Calculated properties

- AlB2-type titanium diboride in P6/mmm, substitutional Ir on the Ti site, site fraction 1/8: r²SCAN substitution energy 4.86 eV
- Rh2YLaGe4 in C2/m, substitutional Si on the Ge site (site 2 of 3), site fraction 1/16: HSE substitution energy 0.03 eV
- MoNa5NO4 in Cmcm, substitutional As on the N site, site fraction 1/4: r2SCAN+D3(BJ)-ATM substitution energy 1.05 eV
- AlScN2 in P4mm, substitutional Zr on the Sc site (site 1 of 3), site fraction 1/12: SCAN+rVV10 (remark: doubtful: it includes the strain energy of another functional's geometry) substitution energy 0.83 eV
- Ni6Ti5Mg in C2/m, substitutional Nb on the Ti site (site 2 of 3), site fraction 1/10: r2SCAN+rVV10 substitution energy 0.66 eV
- CuNaK2F6 in Fm-3m, substitutional Hg on the Cu site, site fraction 1/4: MACE-MPA-0 (machine-learned potential) substitution energy 1.74 eV
- AlPtMnTi in F-43m, substitutional Ta on the Ti site, site fraction 1/8: r2SCAN+rVV10 substitution energy 1.38 eV
- WNb2Si3C6 in P3m1, substitutional Ge on the C site (site 1 of 6), site fraction 1/24: r²SCAN substitution energy 3.39 eV